Simulation summary

Ti2NbMoSi8 (space group No. 25) by GGA-PBE => density of states within about 0.4 eV of the Fermi level 0.415 states/eV per atom
Li13Sn5 (space group No. 164) by AM05 => density of states within about 0.4 eV of the Fermi level 0.188 states/eV per atom
CoNiSi4 (space group No. 12), -4.5% biaxial strain in the (010) plane by GGA-PBEsol => density of states within about 0.4 eV of the Fermi level 0.201 states/eV per atom
Nb3WO8 (space group C2/m), -2.25% biaxial strain in the (001) plane, other dimensions held by r2SCAN+D3(BJ)-ATM => density of states within about 0.4 eV of the Fermi level 0.396 states/eV per atom
Sn3C2Ge (space group No. 156) by revPBE+D3(BJ) => density of states within about 0.4 eV of the Fermi level 0.157 states/eV per atom
Mg3Si2GeAs6 (space group No. 157) by r2SCAN meta-GGA => density of states within about 0.4 eV of the Fermi level 0.210 states/eV per atom
TaNb3Se8 (space group P2/m), -1.5% uniaxial strain along [100] by GGA-PBEsol => density of states within about 0.4 eV of the Fermi level 0.648 states/eV per atom
Hf4Ti3N7 (space group C2/m), +2% uniaxial strain along [010], other dimensions held by DFT-LDA => density of states within about 0.4 eV of the Fermi level 0.389 states/eV per atom
Ge3BiGaTe6 (space group No. 160), +1.2% biaxial strain in the (0001) plane by rev-vdW-DF2 (remark: doubtful: the average over energy may be far from the value at the Fermi level itself, and can even change the other way) => density of states within about 0.4 eV of the Fermi level 0.378 states/eV per atom
Sr5Si3 (space group I4/mcm) by GGA-PBE (remark: doubtful) => density of states within about 0.4 eV of the Fermi level 0.486 states/eV per atom
InLiS (space group No. 12), at 4 GPa by r2SCAN meta-GGA => density of states within about 0.4 eV of the Fermi level 0.123 states/eV per atom
Nb2W2S7Se (space group No. 156), -3% uniaxial strain along [1-100] by MS2 => density of states within about 0.4 eV of the Fermi level 0.356 states/eV per atom
PdNi2GeSi2 (space group No. 99), at 4 GPa by rVV10 => density of states within about 0.4 eV of the Fermi level 0.289 states/eV per atom
TaW3S8 (space group No. 25), +2% biaxial strain in the (010) plane by GFN1-xTB (tight binding) => density of states within about 0.4 eV of the Fermi level 0.294 states/eV per atom, energy relative to the unstrained cell 9.514 meV/atom, mean in-plane stress, positive in tension 4.234 GPa
La2Pd2ZnSn (space group No. 7), +2.4% biaxial strain in the (100) plane, other dimensions held by GGA-PBEsol => density of states within about 0.4 eV of the Fermi level 0.702 states/eV per atom, energy relative to the unstrained cell 12.27 meV/atom, mean in-plane stress, positive in tension 3.351 GPa
Co3Pt3Al2 (space group No. 69), no spin by WC => density of states within about 0.4 eV of the Fermi level 1.251 states/eV per atom
CoNi7Ge4Si4 (space group Pm) by GGA-PBEsol => density of states within about 0.4 eV of the Fermi level 0.299 states/eV per atom
Ti3VSi8 (space group No. 38) by SCAN => density of states within about 0.4 eV of the Fermi level 0.336 states/eV per atom
NbW2MoSi8 (space group Cmmm), +3% biaxial strain in the (100) plane by GGA-PBE (remark: doubtful: the average over energy may be far from the value at the Fermi level itself, and can even change the other way) => density of states within about 0.4 eV of the Fermi level 0.249 states/eV per atom
ZnNi2O4 (space group No. 227), -1% biaxial strain in the (111) plane by GGA-PBEsol => density of states within about 0.4 eV of the Fermi level 0.535 states/eV per atom, spin polarisation near the Fermi level 80.74 %, largest spin moment on one atom 0.773 μB, energy relative to the unstrained cell 1.973 meV/atom, mean in-plane stress, positive in tension -3.055 GPa
TaNbMo2S8 (space group Pm), -2.4% uniaxial strain along [010] by r2SCAN+rVV10 => density of states within about 0.4 eV of the Fermi level 0.461 states/eV per atom
gray antimony (Sb) by DFT-LDA (remark: doubtful) => density of states within about 0.4 eV of the Fermi level 0.180 states/eV per atom
NaScN2I2 (space group No. 127) by GGA-PBEsol => density of states within about 0.4 eV of the Fermi level 0.371 states/eV per atom
Ta3NbC4 (space group No. 47) by revPBE => density of states within about 0.4 eV of the Fermi level 0.314 states/eV per atom
Fe6Co5Ni (space group No. 47) by GGA-PBE => density of states within about 0.4 eV of the Fermi level 0.853 states/eV per atom, spin polarisation near the Fermi level -62.19 %, largest spin moment on one atom 2.748 μB
gallium (Ga) (space group No. 69) by SCAN => density of states within about 0.4 eV of the Fermi level 0.323 states/eV per atom
TaW3C2 (space group No. 194), -2.25% biaxial strain in the (10-10) plane by GGA-PBEsol => density of states within about 0.4 eV of the Fermi level 0.667 states/eV per atom, energy relative to the unstrained cell 17.40 meV/atom, mean in-plane stress, positive in tension -8.944 GPa
In3Ag5O4 (space group No. 65) by SCAN => density of states within about 0.4 eV of the Fermi level 0.165 states/eV per atom
TaNb5C6 (space group No. 174) by SCAN => density of states within about 0.4 eV of the Fermi level 0.484 states/eV per atom
TaWSe4 (space group No. 12), +3% uniaxial strain along [001], other dimensions held by vdW-DF (remark: doubtful) => density of states within about 0.4 eV of the Fermi level 0.454 states/eV per atom
Fe3N4 (space group No. 227) by PBE+U => density of states within about 0.4 eV of the Fermi level 0.405 states/eV per atom, spin polarisation near the Fermi level 32.56 %, largest spin moment on one atom 3.211 μB
Cu2CoSnSe4 (space group Fmm2), at 4.5 GPa by GGA-PBEsol => density of states within about 0.4 eV of the Fermi level 0.493 states/eV per atom, largest spin moment on one atom 1.638 μB